| Crystal | Space group | System | Functional | Remark | Substitution energy [eV] |
|---|---|---|---|---|---|
| SrSiO3 | P-1 | K substituting for Sr (site 3 of 3), 1 in 6 | r2SCAN+rVV10 | - | 5.12 |
| monoclinic F8 O1 W2 | C2/m | Nb_W, site fraction 1/6 | HSE | doubtful: it includes the strain energy of another functional's geometry | -3.12 |
| orthorhombic rubidium zinc sulfide (Rb2Zn3S4) | Ibam | Te_S, site fraction 1/16 | LDA | doubtful: it includes the strain energy of another functional's geometry | 1.24 |
| hexagonal intermetallic Ti6ZnBi | P-6m2 | Pb_Bi, site fraction 1/6 | r²SCAN | - | 0.07 |